First-principles data

Task: estimate the HSE06 result for the Nb1 Ta4 W5 (101) surface (space group P4/mmm, #123) (film thickness 9.4 Å).
Answer: computed electronic band gap 0.0 eV

Task: estimate the HSE06 result for the Cu1 Ir4 (101) surface (space group I4/m, #87) (film thickness 6.4 Å).
Answer: computed electronic band gap 0.0 eV

Task: estimate the HSE12s result for the Ga1 Sc3 (111) surface (space group Pm3̄m, #221) (film thickness 10.0 Å).
Answer: computed electronic band gap 0.0 eV

Task: estimate the HSE06 result for Ag1 Se1 Y2 (space group Cmcm, #63).
Answer: computed electronic band gap 0.0 eV